formula & space group & theory & remark & result \\
\hline
In$_4$AlAsN$_2$Sb$_2$ & Cm, monoclinic & r2SCAN & - & density of states within about 0.4 eV of the Fermi level 0.130 states/eV per atom \\
Y$_6$AlGaSe$_4$ & C2/m, monoclinic & LAK & - & density of states within about 0.4 eV of the Fermi level 0.225 states/eV per atom \\
Sr$_2$YScPt$_4$Zn$_2$ & C222, orthorhombic & r2SCAN & - & density of states within about 0.4 eV of the Fermi level 0.513 states/eV per atom; highest zone-centre vibration of the computed cell 238.5 cm⁻¹; energy of mixing from SrScPt2Zn and SrYPt2Zn in the I-4m2 structure 3.053 meV/atom \\
BaPtSnGe2 & Fmm2 & TASK & doubtful: the average over energy may be far from the value at the Fermi level itself, and can even change the other way & density of states within about 0.4 eV of the Fermi level 0.315 states/eV per atom \\